Simulation summary

C$_8$Si$_4$TaTi$_3$ (No. 160), at 8 GPa by DFT (r2SCAN) -> DOS within ~0.4 eV of E$_F$ 0.162 states/eV per atom
C$_{17}$H$_{13}$F$_3$O$_5$S (No. 2) by rVV10 (remark: without LO-TO splitting) -> highest-frequency Γ mode without LO–TO splitting 3149 cm-1
In$_4$V$_5$ (No. 139) by PET-OMat-S (machine-learned potential) (remark: without LO-TO splitting) -> highest-frequency Γ mode without LO–TO splitting 289 cm-1
S$_5$Se$_3$Sn$_3$V (No. 8) by DFT (r2SCAN) -> largest local spin magnetic moment μ$_{spin}$ 1.199 μB
CaSnNb2O8 (I-4m2) by DFT (r2SCAN) -> electron effective mass m* 0.93 m0
CuInMn$_2$Te$_4$ (No. 121) by DFT-PBEsol -> average volume per atom 29.1 Å³/atom
CaO$_6$V$_2$ (No. 12) by PET-MAD-S 1.6 (machine-learned potential) -> average volume per atom 12.3 Å³/atom
BCo$_2$ (No. 140), spin-unpolarized by DFT-PBEsol -> DOS within ~0.4 eV of E$_F$ 1.587 states/eV per atom, ΔE vs. the FM-initialized calculation 56.42 meV per Co atom